Computed values

## OH-terminated α-cristobalite SiO2(101) with 4.9 OH nm⁻² as single silanols, reaction O-AlMe2* + OH → O-AlMe(OH)* + Me (ligand's substitution by a radical; following O-H* + AlMe3 → O-AlMe2* + CH4; the grafted Al is bonded to one O and one OH of the surface), simulation cell of area 1.63 nm²
rev-vdW-DF2//r²SCAN+rVV10 results
remark: not checked against measurements; an electron probably moves on adsorption; the surface has already gained unpaired spins
E_ads before reaction (negative = bound): -2.37 eV

## N on O's site in amorphous In-Zn oxide (In:Zn = 1:3), at an O site originally bonded to Zn at 1.95 Å, Zn at 2.00 Å, Zn at 2.03 Å, In at 2.05 Å
HISS results
remark: a learned potential made the glass; not checked against measurements, and a related check on crystals missed; a single hole may be bound too weakly; one site in one model
effective two-electron correlation energy (U_eff): -0.58 eV

## free pair of neutral hydrogen and xenon atoms, lowest state found, positive when the dipole vector (− to +) points toward Xe
scalar-relativistic r²SCAN results
electric dipole moment at an internuclear distance of 2 Å: 0.98 D
electric dipole moment at an internuclear distance of 2.2 Å: 0.84 D
electric dipole moment at an internuclear distance of 2.4 Å: 0.66 D
electric dipole moment at an internuclear distance of 2.6 Å: 0.48 D
electric dipole moment at an internuclear distance of 2.8 Å: 0.33 D

## gas-phase dissociative electron attachment e⁻ + Mo(O)MeCl → MoOCl⁻ + CH3
r²SCAN-D4//ωB97X-D3(BJ) results
remark: not checked against measurements; a ground state's spin is unsure
reaction threshold energy from thermochemistry at 0 K: 1.40 eV